First-principles data

We ran DFT-LDA on a 4-layer stack of GaS in AbbA CaaC AccA CbbC stacking (stacking listed bottom to top, anions in uppercase) (remark: not checked against measurements) and found that its ΔV (electrostatic potential averaged over atomic sites, layer 2 − layer 1, counted from the bottom) is 30.1 mV, its ΔV (electrostatic potential averaged over atomic sites, layer 3 − layer 2, counted from the bottom) is 0.0 mV and its ΔV (electrostatic potential averaged over atomic sites, layer 4 − layer 3, counted from the bottom) is -30.1 mV.

When a 5-layer stack of InSe in AbbA BccB CaaC BccB AbbA stacking (stacking listed bottom to top, anions in uppercase) is calculated with DFT-LDA (remark: not checked against measurements), the ΔV (electrostatic potential averaged over atomic sites, layer 2 − layer 1, counted from the bottom) is 6.2 mV, the ΔV (electrostatic potential averaged over atomic sites, layer 3 − layer 2, counted from the bottom) is -13.3 mV, the ΔV (electrostatic potential averaged over atomic sites, layer 4 − layer 3, counted from the bottom) is 13.3 mV and the ΔV (electrostatic potential averaged over atomic sites, layer 5 − layer 4, counted from the bottom) is -6.2 mV.

When 6-layer MoS₂ (stacking AbA, CaC, AbA, BcB, AbA, BcB) (stacking listed bottom to top, anions in uppercase) is calculated with rev-vdW-DF2 with spin-orbit coupling (remark: not checked against measurements), the ΔV (electrostatic potential averaged over atomic sites, layer 2 − layer 1, counted from the bottom) is 70.4 mV, the ΔV (electrostatic potential averaged over atomic sites, layer 3 − layer 2, counted from the bottom) is -62.1 mV, the ΔV (electrostatic potential averaged over atomic sites, layer 4 − layer 3, counted from the bottom) is -61.6 mV, the ΔV (electrostatic potential averaged over atomic sites, layer 5 − layer 4, counted from the bottom) is 60.2 mV and the ΔV (electrostatic potential averaged over atomic sites, layer 6 − layer 5, counted from the bottom) is -70.3 mV.

We ran rev-vdW-DF2 with spin-orbit coupling on a 6-layer stack of BN in Ab Ca Ab Ca Ab Bc stacking (stacking listed bottom to top, anions in uppercase) (remark: not checked against measurements) and found that its ΔV (electrostatic potential averaged over atomic sites, layer 2 − layer 1, counted from the bottom) is -102.8 mV, its ΔV (electrostatic potential averaged over atomic sites, layer 3 − layer 2, counted from the bottom) is 132.1 mV, its ΔV (electrostatic potential averaged over atomic sites, layer 4 − layer 3, counted from the bottom) is -130.8 mV, its ΔV (electrostatic potential averaged over atomic sites, layer 5 − layer 4, counted from the bottom) is 134.7 mV and its ΔV (electrostatic potential averaged over atomic sites, layer 6 − layer 5, counted from the bottom) is 108.0 mV.